{"compound": "MnRhTe(110) surface", "space_group": "F-43m, no. 216", "system": "thickness t = 4.3 Å", "method": "DFT-r2SCAN", "magnetic moment [μB/atom]": 1.36}
{"compound": "InNi8", "space_group": "I4/mmm, no. 139", "method": "DFT (LDA)", "magnetic moment [μB/atom]": 0.32}
{"compound": "Fe2Si2U(100) surface", "space_group": "I4/mmm, no. 139", "system": "thickness t = 7.8 Å", "method": "vdW-DF-cx+SOC", "remark": "doubtful", "magnetic moment [μB/atom]": 0.03}
{"compound": "CrAs2", "space_group": "C2/m", "system": "(100) surface, 15.3 Å film", "method": "DFT (LDA)", "magnetic moment [μB/atom]": 0.11}
{"compound": "Fe3Ni4Pt", "space_group": "Cmmm, no. 65", "method": "DFT-r2SCAN", "magnetic moment [μB/atom]": 1.54}
{"compound": "Pt2PuSi2(100) surface", "space_group": "P4/nmm, no. 129", "system": "thickness t = 8.4 Å", "method": "SOGGA", "remark": "not the ground state", "magnetic moment [μB/atom]": 1.04}
{"compound": "Al2MnV(110) surface", "space_group": "F-43m, no. 216", "system": "thickness t = 8.3 Å", "method": "r2SCAN+rVV10", "remark": "doubtful", "magnetic moment [μB/atom]": 0.24}
{"compound": "FeCo4Pd2Pt3", "space_group": "Pmm2", "method": "DFT-r2SCAN", "magnetic moment [μB/atom]": 1.31}